Simulation summary

LDA gives LiInO2 (I41/amd) (+2.4% biaxial strain in the (001) plane) a strain-induced change in total energy of 9.070 meV/atom and an average in-plane normal stress (+ tensile, − compressive) of 5.450 GPa.
rigid-ion Morse (force field) predicts that BaSrTi2O6 (#225) (uniaxial strain ε = -1% along [001]) has a strain-induced change in total energy of 0.602 meV/atom and a uniaxial normal stress (compression negative) of -1.562 GPa.
CHGNet 0.3.0 (machine-learned potential) predicts that HfTi3AlN3 (#164) (uniaxial strain ε = -0.5% along [0001]) has a strain-induced change in total energy of 0.121 meV/atom and a uniaxial normal stress (compression negative) of -0.621 GPa.
LDA predicts that Cd5Hg3Te8 (#6) (biaxial ε∥ = +1.5%, (010) plane) (remark: doubtful) has a strain-induced change in total energy of 2.713 meV/atom.
PET-OMAD-S (machine-learned potential) gives Pb2SSe (R-3m) (+1.2% biaxial strain in the (10-10) plane) a strain-induced change in total energy of 1.579 meV/atom and an average in-plane normal stress (+ tensile, − compressive) of 0.763 GPa.
PBE+D3(BJ) predicts that WMoS4 (#187) (+3% (0001) biaxial strain, out-of-plane dimension fixed) has a strain-induced change in total energy of 26.32 meV/atom and an average in-plane normal stress (+ tensile, − compressive) of 7.896 GPa.
PET-OMat-S (machine-learned potential) predicts that WRuP2 (#31) (+3% shear, axes [100] and [001]) has a strain-induced change in total energy of 3.988 meV/atom and a shear stress τ of 2.999 GPa.
PBEsol gives ε-CoSi (uniaxial strain ε = -2% along [001]) a strain-induced change in total energy of 4.600 meV/atom and a uniaxial normal stress (compression negative) of -6.888 GPa.
CHGNet 0.3.0 (machine-learned potential) gives AlAs (uniaxial strain ε = -2.4% along [001]) a strain-induced change in total energy of 0.521 meV/atom and a uniaxial normal stress (compression negative) of -0.350 GPa.
MACE-MPA-0 (machine-learned potential) gives tetragonal YOCl (biaxial ε∥ = -1.5%, (001) plane) a strain-induced change in total energy of 2.815 meV/atom and an average in-plane normal stress (+ tensile, − compressive) of -1.842 GPa.
PBE+D3(BJ) predicts that ZrSn3Se8 (P-3m1) (-1.5% uniaxial strain along [1-100]) has a strain-induced change in total energy of 1.430 meV/atom and a uniaxial normal stress (compression negative) of -1.179 GPa.
PBEsol predicts that Zn2As2O7 (#12) (biaxial ε∥ = -1%, (010) plane) has a strain-induced change in total energy of 1.099 meV/atom and an average in-plane normal stress (+ tensile, − compressive) of -1.326 GPa.